Si(110) slab with H atoms on the remaining surface sites, band of the Si-H stretch of SiH bonded to three Si (2 modes per cell) at the reacting site before the step BH3(g) → BH2* + H* (at two bonded surface atoms (bare Si and bare Si)), A_cell = 1.3 nm² by r2SCAN+rVV10 -> min. harmonic freq. in the band 2132 cm-1, harmonic frequency ω of the band's highest-frequency mode 2141 cm-1, ν̃_harm (E ⊥ surface) 2140 cm-1, harmonic frequency for in-plane polarization 2135 cm-1
(NH2 + H)/AlN(10-10) at full coverage (one NH2 atop each surface Al, one H atop each surface N), band of the antisymmetric deformation of CH3 bonded to C (mixed with the antisymmetric deformation of CH3 bonded to N; scissor of CH2 bonded to C and N; 5 modes per cell) at the reacting site after the step N-H* + Hf(NEtMe)4 → N-Hf(NEtMe)3* + HNEtMe, A_cell = 0.9 nm² by r2SCAN+rVV10 (remark: noisy force constants; the product may have lower forms) -> min. harmonic freq. in the band 1460 cm-1, harmonic frequency ω of the band's highest-frequency mode 1496 cm-1
Ge(110) slab with H atoms on the remaining surface sites, band of the Si-H stretch of SiH2 bonded to Ge and Si (2 modes per cell) at the reacting site after the step Si2H6(g) → Si2H5* + H* (at two bonded surface atoms (bare Ge and bare Ge)), A_cell = 1.4 nm² by r2SCAN+rVV10 (remark: the product may have lower forms) -> min. harmonic freq. in the band 2162 cm-1, harmonic frequency ω of the band's highest-frequency mode 2185 cm-1
a-SiO2 (4.1 OH/nm²), band of the antisymmetric deformation of CH3 bonded to N (mixed with the antisymmetric deformation of CH3 bonded to C; scissor of CH2 bonded to C and N; 6 modes per cell) at the reacting site after the step O-H* + Hf(NEtMe)4 → O-Hf(NEtMe)3* + HNEtMe, A_cell = 1.5 nm² by r2SCAN+rVV10 (remark: such values missed their lab check in r2SCAN+rVV10; one small patch, and a learned potential made the glass; the product may have lower forms) -> min. harmonic freq. in the band 1450 cm-1, harmonic frequency ω of the band's highest-frequency mode 1498 cm-1
hydroxylated (0001) surface of α-Al2O3 at a bridging OH coverage of 15.3 nm⁻², band of the O-H stretch of hydrogen-bonded OH bonded to two Al (2 modes per cell) at the reacting site before the step O-H* + MoCl5 → O-MoCl4* + HCl, A_cell = 1.4 nm² by r2SCAN+rVV10 (remark: such values missed their lab check in r2SCAN+rVV10) -> min. harmonic freq. in the band 3581 cm-1, harmonic frequency ω of the band's highest-frequency mode 3586 cm-1
β-Si3N4(0001) with NH2 and NH coverages of 6.0 and 6.0 nm⁻², band of the Si-N stretch of NH2 bonded to Hf and Si (mixed with the motion of the slab's own bonds; 4 modes per cell) at the reacting site after the step N-HfCl3* + NH3 → N-HfCl2(NH2)* + HCl (earlier: HfCl4 binds at N-H and loses Cl as HCl), A_cell = 1.5 nm² by r2SCAN+rVV10 (remark: such values missed their lab check in r2SCAN+rVV10; the product may have lower forms; less sure, as it couples to atoms that were held) -> min. harmonic freq. in the band 764 cm-1, harmonic frequency ω of the band's highest-frequency mode 842 cm-1, ν̃_harm (E ⊥ surface) 829 cm-1, harmonic frequency for in-plane polarization 796 cm-1
aminated monoclinic HfO2(001), with 3.8 bridging NH2 and 3.8 bridging OH per nm², band of the wag of NH2 bonded to two Hf (mixed with the twist of NH2 bonded to two Hf; 4 modes per cell), A_cell = 1.1 nm² by r2SCAN+rVV10 (remark: such values missed their lab check in r2SCAN+rVV10) -> min. harmonic freq. in the band 720 cm-1, harmonic frequency ω of the band's highest-frequency mode 735 cm-1
bare Ru(0001), band of the antisymmetric deformation of CH3 bonded to N (mixed with the umbrella of CH3 bonded to N; the higher in wavenumber of 2 such; 15 modes per cell) at the reacting site after the step Hf(NMe2)4 → Hf(NMe2)3* + NMe2*, 1.0 nm² cell by r2SCAN+rVV10 (remark: such values missed their lab check in r2SCAN+rVV10; the product may have lower forms) -> min. harmonic freq. in the band 1412 cm-1, harmonic frequency ω of the band's highest-frequency mode 1500 cm-1